DFT results

triclinic LiH3Se2O6 [P1]
functional: HSE06
lattice parameter along the a axis: 5.489 Å
cell length b: 6.196 Å
lattice constant c: 8.383 Å

tetragonal YRhAu2 [I-4m2], (100) surface, 10.4 Å film
functional: r2SCAN
work function φ: 3.81 eV

tetragonal TaWCr2 [P4/mmm], neutral V_Cr center, 32-atom cell
functional: r2SCAN
average outward movement of the atoms coordinating the defect site: -0.048 Å
greatest distance moved by any host atom: 0.070 Å

rhombohedral HfTeHI [R3m], atomically thin sheet, 2 layers
functional: HISS+SOC
remark: doubtful
VBM depth below vacuum: 3.29 eV

orthorhombic SrScCuTe3 [Cmcm], neutral V_Cu center, 36-atom cell
functional: vdW-DF3-opt1
computed largest spacing between adjacent energy levels near the Fermi level: 0.278 eV
computed gap between the highest occupied and lowest unoccupied levels: 0.000 eV

tetragonal SrPdMnGe2 [I-4m2], (100) surface, 6.4 Å film
functional: HSE06
DOS near EF (about ±0.2 eV): 0.310 states/eV per atom
spin polarization near the Fermi level: 26.49 %
maximum local spin moment: 4.098 Bohr magnetons

4H-SiC, (10-10) surface, 10.7 Å film, hydrogen-capped
functional: LDA
VBM depth below vacuum: 5.13 eV

rhombohedral VTa2NbC4 [R-3m], (11-20) surface, 6.2 Å film
functional: HSE06
DOS near EF (about ±0.2 eV): 0.334 states/eV per atom

ZnO2 [Pa-3], Pb substituting for Zn, 1 in 16
functional: optPBE-vdW
substitution energy: 1.62 eV

A15 Cr, Ti_Cr center (14-fold site), 1 in 32
functional: r2SCAN-L
substitution energy: 0.26 eV

tetragonal Mg3HfZr12 [P4/mmm], neutral V_Zr center (site 2 of 5), 32-atom cell
functional: OFR2
DOS near EF (about ±0.4 eV): 1.144 states/eV per atom

orthorhombic Sc2ZrNiCu2Ga3 [Amm2]
functional: LDA
DOS near EF (about ±0.4 eV): 0.555 states/eV per atom

SnSb2Te4 [R-3m], Tl substituting for Sn, 1 in 4
functional: LDA
remark: doubtful: it includes the strain energy of another functional's geometry
substitution energy: 0.11 eV

hexagonal PtAu [P63/mmc], (10-10) surface, 7.3 Å film
functional: r2SCAN
work function φ: 5.49 eV

cubic ScAuAgGa [F-43m], (110) surface, 6.9 Å film
functional: PET-OMAD-S (machine-learned potential)
remark: doubtful: the cells may differ in a second way, such as a distortion that only some of them made, so their differences needn't come from the stated change
surface formation energy: 1.10 J/m2

Co2N [Pnnm], (100) surface, 8.4 Å film
functional: PBEsol
work function φ: 4.56 eV